Relaxed structures from a DFT study of these cases:
- C on O's site with added H near the interface of amorphous HfO2 on amorphous InGa3Zn2O8
- C on O's site near the interface of amorphous HfO2 on amorphous InGa3Zn2O8

They can include metastable forms and reference structures, such as a clean host or a free molecule. Learned potentials proposed many of the starting structures, and made any amorphous part.

A periodic cell (CGa30HHf40In10O159Zn20, charge +1), relaxed in HSE06:
261
Lattice="11 0 0 0 11 0 0 0 25.96" pbc="T T T"
O 6.338 8.392 0.025
O 8.188 1.562 0.075
Ga 0.878 4.911 0.14
O 0.822 1.343 0.292
Ga 1.827 9.431 0.524
O 4.187 0.18 0.571
Zn 4.441 2.111 0.696
O 4.509 5.839 0.76
O 10.318 5.96 0.942
O 0.341 8.398 0.953
O 3.492 8.589 0.956
In 9.823 2.421 1.083
O 7.71 10.107 1.331
Zn 6.897 0.898 1.423
O 1.837 5.668 1.592
O 7.193 5.804 1.683
In 9.723 9.784 1.785
Zn 6.971 8.041 1.866
Ga 1.322 1.28 2.136
Zn 5.638 4.685 2.07
O 1.945 10.472 2.051
O 3.116 2.173 2.153
O 6.019 2.692 2.192
Ga 4.029 10.156 2.169
O 10.308 0.749 2.283
O 0.637 3.143 2.301
Ga 0.528 6.877 2.257
O 8.927 7.796 2.337
Zn 2.503 3.988 2.548
Ga 8.872 5.731 2.513
O 9.071 3.779 2.642
In 3.499 6.859 2.554
O 5.591 0.099 2.801
O 5.252 7.973 2.938
O 1.744 7.947 3.108
Zn 4.663 1.877 3.382
O 4.139 4.884 3.366
O 10.621 5.878 3.545
Zn 7.609 2.84 3.563
Ga 10.865 4.05 3.719
O 10.46 9.572 3.875
Ga 1.536 9.674 3.878
O 8.102 0.965 3.958
O 3.487 10.027 3.994
Ga 6.859 10.659 4.083
O 1.209 0.771 4.154
O 8.218 6.083 4.304
In 10.099 0.689 4.518
In 9.167 7.949 4.502
O 7.248 8.928 4.512
O 1.852 4.086 4.584
Ga 5.625 7.942 4.716
O 6.576 3.644 4.945
O 3.18 6.771 4.905
O 10.342 2.877 5.044
O 3.959 1.821 5.146
Ga 3.417 5.024 5.147
In 1.958 2.192 5.434
Ga 7.213 5.224 5.528
O 5.901 0.059 5.593
O 5.864 6.437 5.722
O 1.601 9.271 5.726
Ga 4.047 10.617 5.656
Zn 5.205 2.968 6.15
Ga 2.773 7.958 6.186
O 4.584 8.675 6.162
O 9.707 7.887 6.493
O 10.187 0.079 6.56
Ga 10.469 3.399 6.819
O 3.983 4.396 6.8
Zn 0.016 9.316 6.833
O 10.695 5.163 7.149
O 1.069 2.534 7.232
O 8.043 5.075 7.188
Ga 6.425 0.438 7.264
Zn 5.575 7.364 7.385
C 3.629 0.07 7.524
Ga 9.251 6.454 7.542
H 3.365 1.135 7.553
O 6.284 2.239 7.553
O 9.21 2.479 7.757
O 2.123 7.388 7.797
Ga 9.509 0.702 8.132
O 7.851 10.67 8.107
O 7.382 7.464 8.223
O 4.909 10.937 8.217
Zn 0.981 5.873 8.316
In 7.646 3.54 8.639
O 0.58 9.656 8.712
Ga 4.133 4.643 8.751
Ga 2.364 10.281 8.819
O 4.554 6.638 8.856
Zn 1.711 2.479 8.989
Ga 7.733 9.06 8.99
O 3.677 2.867 9.183
O 10.223 6.759 9.193
Zn 5.282 1.737 9.337
O 5.953 4.558 9.47
Ga 2.902 7.359 9.536
O 2.422 5.402 9.615
O 3.466 9.119 9.816
O 1.954 0.694 9.97
O 9.741 0.797 9.975
Ga 10.885 8.584 10.048
O 7.098 2.031 10.089
In 6.274 6.545 10.15
O 9.097 9.096 10.227
O 6.433 8.915 10.361
O 8.813 4.116 10.467
O 1.041 3.086 10.693
Ga 9.521 5.816 10.682
O 1.368 7.645 10.683
Ga 4.842 9.875 10.834
O 4.842 0.692 10.915
Zn 0.392 0.349 11.005
Ga 8.199 0.886 11.017
O 8.071 6.799 11.131
In 3.203 1.895 11.277
Ga 1.798 4.706 11.378
Zn 7.228 3.452 11.568
O 3.476 3.923 11.732
O 10.958 5.279 11.691
Ga 7.949 8.724 11.736
O 5.046 6.617 11.834
O 0.176 9.534 11.879
In 10.24 3.1 12.034
O 7.7 10.585 12.205
O 8.293 2.035 12.505
Ga 4.653 5.006 12.534
O 4.68 9.35 12.539
Ga 1.147 7.966 12.554
O 10.947 1.222 12.72
O 6.198 4.117 12.948
O 2.122 6.25 12.888
O 2.76 0.836 12.984
Zn 5.717 7.894 13.249
O 1.227 3.623 13.293
O 10.597 7.331 13.431
O 7.615 8.115 13.399
Zn 10.391 10.39 13.435
Zn 3.469 10.144 13.687
O 9.677 4.162 13.81
Hf 0.266 5.443 13.876
Hf 7.379 0.75 14.091
Hf 1.466 1.832 14.109
O 2.111 8.572 14.104
O 4.323 5.199 14.393
Zn 8.928 7.328 14.584
O 5.684 1.997 14.703
O 8.934 10.651 14.7
Hf 3.17 6.857 14.755
Hf 5.808 3.993 15.021
O 4.92 7.865 15.012
O 0.568 10.86 15.058
O 8.392 2.082 15.342
O 6.112 10.587 15.28
O 1.67 5.582 15.398
O 2.912 2.33 15.505
O 7.396 5.014 15.581
O 10.104 5.877 15.628
O 3.311 10.507 15.581
O 0.218 2.296 15.685
Hf 9.2 3.989 15.832
Hf 9.903 0.829 16.091
Hf 4.577 0.962 16.115
O 7.942 7.825 16.192
Hf 1.555 9.447 16.17
Hf 6.166 8.835 16.44
O 2.664 7.64 16.623
O 10.979 8.083 16.695
O 5.431 3.965 17.007
Hf 1.8 2.991 17.138
O 10.977 4.113 17.122
Hf 0.693 6.188 17.088
O 10.154 10.369 17.476
O 5.94 1.216 17.594
O 5.487 7.185 17.579
O 8.463 4.274 17.726
Hf 9.14 8.486 17.744
Hf 6.879 5.625 17.774
O 9.511 1.833 17.864
O 3.498 1.896 17.884
O 4.957 9.711 17.928
O 7.51 9.709 17.868
O 2.164 10.045 17.916
O 2.194 4.815 18.023
Hf 3.683 8.084 18.435
O 1.044 1.725 18.5
O 8.257 6.847 18.698
Hf 5.283 2.855 18.771
Hf 10.05 3.652 18.924
O 10.77 5.775 18.933
O 1.664 7.516 19.008
Hf 10.098 0.42 19.218
Hf 6.415 10.947 19.183
Hf 2.689 0.497 19.3
O 6.111 4.764 19.406
O 10.146 8.457 19.545
O 3.833 6.444 19.649
O 6.912 2.109 19.79
Hf 1.786 5.623 19.922
O 4.636 0.946 19.972
O 3.285 9.42 20.095
O 8.376 10.819 20.08
O 0.793 10.802 20.178
O 0.752 3.884 20.3
O 8.88 4.54 20.304
O 9.891 2.073 20.432
O 4.205 3.461 20.41
Hf 9.471 6.531 20.447
Hf 0.983 8.786 20.503
O 6.155 9.775 20.899
O 2.382 1.609 21.106
Hf 4.748 5.347 21.14
Hf 7.577 3.298 21.261
O 0.414 6.824 21.285
O 8.074 7.73 21.32
Hf 0.574 2.278 21.503
O 2.667 5.64 21.749
Hf 8.108 9.678 21.776
Hf 4.408 9.072 21.852
O 10.272 9.508 21.933
Hf 4.226 2.027 21.96
O 6.633 4.948 21.972
O 5.301 7.206 21.966
O 2.293 8.489 22.153
O 6.225 2.192 22.519
O 9.124 5.773 22.499
O 4.282 10.994 22.512
O 8.701 2.826 22.899
O 4.236 4.007 22.861
Hf 7.219 6.727 22.921
O 0.486 3.509 23.075
Hf 1.641 6.827 23.064
O 0.443 0.974 23.224
O 7.109 8.778 23.415
O 8.653 10.804 23.476
Hf 10.664 10.194 23.721
Hf 9.698 4.384 23.796
O 3.197 1.748 23.985
O 0.345 8.255 24.001
O 4.327 8.952 24.019
Hf 7.129 2.29 24.384
O 3.103 6.452 24.426
O 0.296 5.842 24.497
O 5.775 6.051 24.457
Hf 3.902 10.872 24.52
Hf 1.321 2.252 24.616
Hf 4.156 4.614 24.697
O 8.438 6.804 24.735
O 6.15 0.388 24.791
O 8.023 4.073 24.925
O 1.938 10.257 24.877
Hf 7.483 9.903 25.085
O 5.437 3.137 25.355
O 2.369 3.898 25.446
Hf 10.174 7.422 25.392
Hf 4.632 7.535 25.435
O 9.544 9.467 25.445
O 10.688 3.539 25.518
Zn 7.229 5.599 25.765

A periodic cell (CGa30HHf40In10O159Zn20, net moment 1 μB), relaxed in HSE06:
261
Lattice="11 0 0 0 11 0 0 0 25.96" pbc="T T T"
O 6.247 8.43 0.017
Ga 0.828 4.901 0.135
O 0.662 1.35 0.359
Ga 1.806 9.404 0.572
O 4.163 0.001 0.672
Zn 4.708 1.895 0.77
O 4.482 5.804 0.754
O 10.272 5.909 0.915
O 0.367 8.248 0.894
O 3.421 8.513 0.995
In 9.779 2.465 1.089
O 7.725 10 1.274
O 1.795 5.609 1.611
Zn 7.334 0.888 1.68
O 7.159 5.865 1.688
Zn 7.049 8.047 1.786
In 9.797 9.812 1.776
O 1.217 10.434 1.991
Ga 1.436 1.32 2.117
O 3.161 2.12 2.068
Zn 5.696 4.605 2.06
O 6.118 2.625 2.218
Ga 0.482 6.838 2.245
Ga 4.393 9.895 2.202
O 0.581 3.09 2.285
O 9.484 0.842 2.387
O 8.97 7.8 2.365
Zn 2.512 3.921 2.491
O 8.984 3.803 2.623
Ga 8.835 5.721 2.567
In 3.456 6.772 2.575
O 5.737 0.107 2.863
O 5.191 8.138 2.913
O 1.706 7.907 3.122
O 4.16 4.806 3.265
Zn 4.691 1.851 3.394
O 10.575 5.857 3.546
O 3.325 10.248 3.738
Zn 7.706 2.908 3.791
Ga 10.956 4.055 3.758
Ga 1.402 9.667 3.77
O 10.366 9.646 3.909
O 1.103 0.877 4.052
O 8.107 6.169 4.313
Ga 6.789 10.78 4.332
O 1.771 3.986 4.525
In 9.111 8 4.527
In 10.014 0.775 4.553
O 7.96 1.111 4.61
O 7.208 9.035 4.619
Ga 5.64 7.994 4.711
O 3.162 6.503 4.827
O 3.915 2.464 5.001
O 10.184 2.982 5.038
O 6.549 3.782 5.023
Ga 3.469 4.708 5.076
In 1.943 2.062 5.519
Ga 7.156 5.359 5.642
O 1.584 9.192 5.593
Ga 3.787 10.443 5.553
O 5.564 0.15 5.657
O 5.933 6.688 5.91
O 4.314 8.683 5.902
Ga 2.625 7.737 6
Zn 5.316 2.925 6.261
O 9.684 7.962 6.502
O 10.509 0.265 6.568
Ga 10.415 3.543 6.784
O 4.106 4.45 6.819
Zn 0.022 9.373 6.776
C 2.984 0.304 7.108
O 10.634 5.301 7.132
O 1.082 2.812 7.214
O 8.064 5.069 7.222
Ga 6.446 0.178 7.289
H 3.443 1.239 7.454
Zn 5.522 7.804 7.495
O 6.234 1.981 7.643
Ga 9.172 6.57 7.627
O 2.089 7.359 7.699
O 9.265 2.549 7.79
O 8.125 10.734 7.975
Ga 9.648 0.774 8.116
O 5.881 9.653 8.111
Zn 0.955 5.88 8.31
O 7.53 7.407 8.361
In 7.697 3.542 8.678
Ga 4.162 4.74 8.691
O 0.53 9.67 8.68
Ga 2.275 10.389 8.708
O 4.576 6.721 8.861
Ga 7.593 9.173 8.927
Zn 1.691 2.588 8.958
O 3.676 2.945 9.167
O 10.267 6.804 9.251
Zn 5.349 1.95 9.383
O 5.972 4.562 9.415
Ga 2.886 7.423 9.431
O 2.429 5.454 9.587
O 3.438 9.21 9.575
O 1.9 0.76 9.895
O 9.802 0.901 9.999
Ga 10.829 8.598 10.017
In 6.365 6.552 10.108
O 7.127 2.115 10.195
O 9.042 9.173 10.207
O 8.883 4.136 10.491
O 6.451 8.829 10.492
O 4.74 0.617 10.579
O 1.409 7.73 10.646
O 1.135 3.127 10.729
Ga 9.573 5.843 10.726
Ga 4.835 9.806 10.691
Zn 0.406 0.33 10.999
Ga 8.259 0.918 11.028
In 3.193 1.916 11.187
O 8.125 6.774 11.234
Ga 1.883 4.786 11.355
Zn 7.39 3.517 11.681
O 3.524 3.934 11.738
O 0.025 5.284 11.705
Ga 7.967 8.744 11.715
O 5.146 6.58 11.822
O 0.162 9.538 11.87
In 10.352 3.092 12.044
O 7.663 10.653 12.215
O 4.544 9.299 12.4
O 8.424 2.042 12.538
Ga 4.733 4.991 12.523
Ga 1.175 7.98 12.515
O 0.068 1.215 12.739
O 2.153 6.263 12.858
O 2.903 0.905 12.953
O 6.245 4.08 13.01
Zn 5.717 7.949 13.165
O 1.263 3.621 13.361
O 10.629 7.342 13.418
O 7.613 8.216 13.409
Zn 10.441 10.396 13.444
Zn 3.488 10.155 13.643
O 9.709 4.171 13.81
Hf 0.293 5.453 13.873
Hf 7.442 0.754 14.094
Hf 1.58 1.836 14.113
O 2.128 8.57 14.086
O 4.328 5.201 14.378
Zn 8.957 7.406 14.532
O 5.754 1.989 14.734
Hf 3.201 6.872 14.726
O 8.982 10.658 14.71
O 4.949 7.886 14.96
Hf 5.763 3.981 15.059
O 0.595 10.807 15.051
O 6.15 10.577 15.273
O 8.486 2.096 15.351
O 1.691 5.619 15.387
O 3.037 2.378 15.507
O 3.329 10.525 15.536
O 7.356 5.014 15.614
O 10.109 5.901 15.621
O 0.395 2.198 15.75
Hf 9.163 4.044 15.815
Hf 9.968 0.829 16.104
Hf 4.619 0.943 16.113
O 7.983 7.846 16.163
Hf 1.593 9.425 16.156
Hf 6.191 8.813 16.412
O 2.724 7.647 16.612
O 0.014 8.079 16.707
Hf 1.84 2.97 17.141
O 5.428 3.953 17.058
O 10.973 4.092 17.083
Hf 0.69 6.168 17.078
O 10.143 10.357 17.488
O 5.958 1.192 17.609
O 5.509 7.155 17.561
O 8.469 4.256 17.737
Hf 9.151 8.471 17.739
Hf 6.869 5.583 17.817
O 9.545 1.813 17.88
O 3.514 1.861 17.887
O 4.967 9.682 17.907
O 7.51 9.671 17.881
O 2.181 10.059 17.896
O 2.187 4.806 18.018
Hf 3.707 8.058 18.433
O 1.074 1.746 18.541
O 8.255 6.829 18.697
Hf 5.281 2.813 18.803
Hf 10.073 3.632 18.916
O 10.771 5.756 18.925
O 1.681 7.503 19.002
Hf 10.087 0.396 19.24
Hf 6.414 10.912 19.188
Hf 2.689 0.483 19.305
O 6.146 4.707 19.464
O 10.148 8.431 19.547
O 3.85 6.407 19.648
O 6.919 2.077 19.796
Hf 1.786 5.61 19.917
O 4.635 0.923 19.98
O 3.289 9.398 20.09
O 8.363 10.794 20.087
O 0.796 10.772 20.17
O 0.756 3.88 20.318
O 8.9 4.518 20.313
O 9.909 2.051 20.436
O 4.205 3.437 20.442
Hf 9.461 6.517 20.453
Hf 0.983 8.763 20.498
O 6.136 9.758 20.909
O 2.381 1.582 21.127
Hf 7.542 3.313 21.244
Hf 4.725 5.328 21.185
O 0.408 6.8 21.277
O 8.059 7.715 21.329
Hf 0.581 2.266 21.512
O 2.659 5.622 21.748
Hf 8.089 9.663 21.792
Hf 4.384 9.062 21.868
O 10.247 9.503 21.931
Hf 4.21 2.01 22.002
O 6.611 4.944 22.01
O 5.277 7.197 21.986
O 2.28 8.466 22.143
O 6.21 2.172 22.505
O 9.108 5.777 22.516
O 4.245 10.975 22.54
O 8.676 2.825 22.873
O 4.211 3.981 22.904
Hf 7.198 6.732 22.948
O 0.489 3.477 23.095
Hf 1.624 6.804 23.067
O 0.429 0.956 23.236
O 7.085 8.784 23.431
O 8.632 10.796 23.48
Hf 10.646 10.177 23.729
Hf 9.681 4.352 23.78
O 3.171 1.72 24.042
O 0.333 8.238 23.974
O 4.25 8.923 24.027
Hf 7.112 2.272 24.382
O 3.071 6.4 24.427
O 0.27 5.823 24.472
O 5.746 6.027 24.475
Hf 3.889 10.845 24.559
Hf 1.276 2.209 24.66
O 6.061 0.376 24.769
Hf 4.123 4.557 24.762
O 8.384 6.819 24.757
O 8.012 4.052 24.933
O 1.902 10.282 24.941
Hf 7.46 9.949 25.107
O 5.442 3.099 25.391
Hf 10.16 7.398 25.371
Hf 4.585 7.495 25.434
O 9.565 9.464 25.449
O 10.652 3.526 25.494
O 2.313 3.872 25.46
Zn 7.217 5.576 25.773
O 8.199 1.468 25.923

A periodic cell (CGa30HHf40In10O159Zn20, charge -1), relaxed in HSE06:
261
Lattice="11 0 0 0 11 0 0 0 25.96" pbc="T T T"
O 6.269 8.439 0.02
Ga 0.805 4.868 0.187
O 0.628 1.345 0.373
Ga 1.802 9.403 0.573
O 4.157 0.017 0.661
O 4.378 5.884 0.655
Zn 4.683 1.926 0.773
O 0.399 8.205 0.897
O 10.269 5.888 0.957
O 3.437 8.553 0.97
In 9.73 2.452 1.1
O 7.718 10.025 1.298
Zn 7.296 0.923 1.702
O 1.801 5.548 1.654
O 7.114 5.814 1.769
Zn 7.04 8.032 1.794
In 9.788 9.812 1.779
O 1.197 10.423 1.996
O 3.127 2.077 2.077
Ga 1.392 1.325 2.153
O 6.063 2.471 2.167
Ga 4.378 9.873 2.189
O 0.541 3.102 2.289
Ga 0.537 6.824 2.267
O 8.963 7.786 2.33
O 9.468 0.837 2.425
O 8.867 3.78 2.547
Zn 2.566 3.874 2.513
Ga 8.872 5.694 2.532
In 3.526 6.697 2.523
Zn 6.038 4.377 2.601
O 5.734 0.026 2.886
O 5.198 8.099 2.893
O 1.794 7.886 3.095
O 4.229 4.771 3.246
Zn 4.655 1.721 3.4
O 10.613 5.843 3.558
Ga 0.086 4.066 3.818
Ga 1.46 9.637 3.757
O 3.342 10.234 3.754
O 10.393 9.596 3.89
O 1.105 0.905 4.069
Zn 8.145 2.894 4.128
O 8.17 6.14 4.309
Ga 6.834 10.749 4.318
In 9.14 7.97 4.514
In 10.082 0.677 4.568
O 1.797 3.868 4.561
O 7.237 8.994 4.582
O 8.038 1.023 4.744
Ga 5.661 7.974 4.68
O 6.606 3.817 4.846
O 3.13 6.394 4.814
O 3.972 2.541 4.963
O 10.042 3.082 5.009
Ga 3.492 4.601 5.071
O 5.608 0.117 5.633
Ga 7.183 5.364 5.625
O 1.559 9.112 5.566
Ga 3.825 10.386 5.618
In 2.039 1.878 5.728
O 5.964 6.676 5.885
O 4.321 8.606 5.867
Ga 2.62 7.667 5.951
Zn 5.395 2.921 6.191
O 9.649 8.001 6.509
O 10.551 0.272 6.592
Ga 10.386 3.595 6.778
O 4.218 4.448 6.815
Zn 0.045 9.356 6.785
C 2.968 0.376 7.015
O 10.596 5.367 7.087
O 1.062 2.995 7.22
O 8.054 5.047 7.21
Ga 6.486 0.176 7.255
H 3.774 0.992 7.436
Zn 5.514 7.793 7.469
O 6.274 1.991 7.604
Ga 9.164 6.587 7.622
O 2.088 7.334 7.668
O 9.257 2.558 7.774
O 8.144 10.747 7.992
Ga 9.665 0.788 8.118
O 5.917 9.638 8.065
Zn 0.963 5.848 8.266
O 7.535 7.394 8.364
Ga 2.29 10.453 8.596
In 7.697 3.543 8.689
Ga 4.186 4.739 8.677
O 0.545 9.679 8.673
Zn 1.699 2.575 8.917
O 4.579 6.728 8.853
Ga 7.602 9.171 8.912
O 3.689 2.959 9.179
O 10.272 6.807 9.248
Zn 5.345 1.929 9.33
O 5.987 4.573 9.438
Ga 2.877 7.447 9.391
O 3.431 9.237 9.516
O 2.428 5.461 9.563
O 1.914 0.771 9.867
O 9.812 0.921 10.002
Ga 10.845 8.604 10.001
In 6.361 6.567 10.109
O 7.119 2.113 10.185
O 9.05 9.173 10.198
O 8.886 4.142 10.495
O 6.449 8.843 10.477
O 4.752 0.624 10.565
O 1.421 7.738 10.638
O 1.136 3.131 10.713
Ga 9.575 5.854 10.72
Ga 4.811 9.809 10.656
Zn 0.432 0.333 10.979
Ga 8.26 0.926 11.02
In 3.199 1.932 11.16
O 8.125 6.781 11.234
Ga 1.879 4.796 11.312
Zn 7.376 3.522 11.673
O 3.508 3.952 11.743
O 0.033 5.295 11.694
Ga 7.968 8.753 11.702
O 5.147 6.595 11.825
O 0.171 9.551 11.862
In 10.357 3.098 12.029
O 7.673 10.66 12.21
O 4.525 9.308 12.372
O 8.417 2.052 12.532
Ga 4.722 5.007 12.518
Ga 1.18 7.994 12.505
O 0.073 1.222 12.726
O 2.91 0.927 12.937
O 2.152 6.282 12.86
O 6.229 4.085 13.004
Zn 5.71 7.976 13.157
O 1.252 3.628 13.367
O 10.627 7.356 13.405
O 7.608 8.231 13.397
Zn 10.441 10.412 13.431
Zn 3.488 10.175 13.626
O 9.705 4.187 13.795
Hf 0.295 5.465 13.86
Hf 7.444 0.766 14.088
Hf 1.583 1.845 14.104
O 2.126 8.591 14.082
O 4.322 5.22 14.377
Zn 8.955 7.43 14.523
O 5.756 2.001 14.732
Hf 3.195 6.891 14.721
O 8.984 10.674 14.705
O 4.941 7.91 14.953
O 0.588 10.817 15.045
Hf 5.75 3.993 15.055
O 8.488 2.111 15.345
O 6.151 10.591 15.276
O 1.683 5.637 15.383
O 3.04 2.398 15.498
O 3.331 10.546 15.521
O 7.341 5.029 15.601
O 10.099 5.923 15.606
O 0.402 2.201 15.748
Hf 9.151 4.068 15.798
Hf 9.965 0.845 16.105
Hf 4.614 0.964 16.111
Hf 1.593 9.443 16.149
O 7.977 7.879 16.151
Hf 6.179 8.827 16.418
O 2.719 7.665 16.609
O 0.006 8.101 16.701
Hf 1.832 2.989 17.132
O 5.42 3.952 17.056
O 10.958 4.107 17.066
Hf 0.675 6.187 17.07
O 10.121 10.375 17.491
O 5.941 1.193 17.617
O 5.495 7.156 17.551
O 8.457 4.267 17.721
Hf 9.137 8.488 17.738
Hf 6.852 5.585 17.823
O 9.53 1.825 17.882
O 3.499 1.883 17.884
O 4.957 9.677 17.923
O 7.493 9.68 17.897
O 2.172 10.101 17.88
O 2.17 4.826 18.012
Hf 3.694 8.063 18.439
O 1.059 1.78 18.535
O 8.236 6.841 18.686
Hf 5.264 2.82 18.814
Hf 10.061 3.644 18.907
O 10.749 5.771 18.908
O 1.663 7.521 18.994
Hf 10.062 0.409 19.249
Hf 6.395 10.923 19.21
Hf 2.663 0.511 19.308
O 6.134 4.71 19.464
O 10.126 8.446 19.546
O 3.834 6.422 19.659
O 6.903 2.081 19.801
Hf 1.763 5.629 19.912
O 4.61 0.936 19.975
O 3.258 9.411 20.088
O 8.348 10.802 20.104
O 0.777 10.783 20.155
O 0.726 3.905 20.317
O 8.876 4.528 20.293
O 9.889 2.068 20.441
Hf 9.439 6.525 20.448
O 4.194 3.456 20.452
Hf 0.962 8.777 20.504
O 6.124 9.779 20.945
O 2.345 1.623 21.125
Hf 7.522 3.331 21.25
Hf 4.694 5.348 21.221
O 0.384 6.81 21.26
O 8.04 7.721 21.328
Hf 0.545 2.307 21.537
O 2.623 5.627 21.74
Hf 8.088 9.662 21.813
Hf 4.35 9.084 21.872
O 10.249 9.513 21.934
Hf 4.171 2.048 22.026
O 6.592 4.959 22.013
O 5.261 7.221 22.003
O 2.244 8.474 22.149
O 4.196 0.004 22.527
O 6.18 2.188 22.495
O 9.098 5.779 22.498
O 8.639 2.871 22.892
O 4.183 4.019 22.921
Hf 7.201 6.729 22.973
O 0.431 3.504 23.121
Hf 1.585 6.802 23.073
O 0.405 0.967 23.24
O 7.157 8.761 23.485
O 8.641 10.8 23.491
Hf 10.646 10.175 23.745
Hf 9.618 4.401 23.845
O 3.122 1.735 24.034
O 0.282 8.22 23.975
O 4.242 8.967 24.004
Hf 7.074 2.266 24.381
O 3.071 6.443 24.362
O 0.266 5.821 24.519
O 5.756 6.039 24.473
Hf 3.862 10.873 24.56
O 6.028 0.374 24.731
Hf 1.231 2.219 24.675
Hf 4.096 4.596 24.809
O 8.412 6.657 24.783
O 1.863 10.278 24.933
O 7.977 4.006 25.009
Hf 7.463 10.002 25.145
O 5.402 3.098 25.348
Hf 10.142 7.383 25.406
Hf 4.592 7.529 25.406
O 10.619 3.519 25.516
O 2.288 3.873 25.47
O 9.563 9.449 25.476
O 8.182 1.387 25.884
Zn 7.114 5.506 25.853
